First-principles data

BaSr3AsSe2I (Pm) by PET-OMat-S+D3(BJ) (machine-learned potential) -> volume 33.6 Å³ per atom
zinc tin phosphide (P-4m2) by LC-ωPBE -> calculated direct gap E_g,dir 5.863 eV; vs expt.: ZnSnP2 (I-42d): band gap 1.45 eV (298 K)
copper metasilicate (Pmma) by r2SCAN+rVV10 (remark: not the ground state) -> largest atomic spin magnetic moment 0.723 μB
Pt7Cu (Fm-3m) by HSE12+SOC (remark: doubtful) -> density of electronic states g(E) within roughly 0.2 eV on either side of the Fermi level 0.711 states/eV per atom
TiPtCu2 (I4/mmm) by DFT-r2SCAN -> density of electronic states g(E) within roughly 0.2 eV on either side of the Fermi level 0.641 states/eV per atom, average Fermi velocity 3.286 10⁵ m/s, Drude ħω_p (rms average over x, y and z) 4.562 eV, in-plane Drude plasma frequency 5.129 eV, intraband plasma energy for polarisation parallel to the c axis 3.132 eV, orientation-averaged ρλ product 10.26 10⁻¹⁶ Ω m²
K3Rh3Te5Se (Cm) by DFT-PBEsol -> compression modulus 46 GPa
Zn5S4Te (R3m), at 3 GPa by DFT-HSE06 (remark: without LO-TO splitting) -> highest Γ-point phonon frequency 354 cm^-1
SrZnHgAl2 (Cmcm) by BLYP -> volume 23.6 Å³ per atom